Task: estimate the r2SCAN result for PdPt3Si4 in Pm.
Answer: elastic constant (C11) 282 GPa, elastic constant (C12) 132 GPa, elastic constant (C13) 122 GPa, elastic constant (C22) 240 GPa, elastic constant (C23) 153 GPa and elastic constant (C33) 291 GPa

Q: What does r2SCAN give for Mg4PdGa3 in P4/mmm?
A: The elastic constant (C11) is 111 GPa, the elastic constant (C12) is 24.2 GPa, the elastic constant (C13) is 62.3 GPa, the elastic constant (C33) is 64.6 GPa, the elastic constant (C44) is 42.7 GPa and the elastic constant (C66) is 2.5 GPa.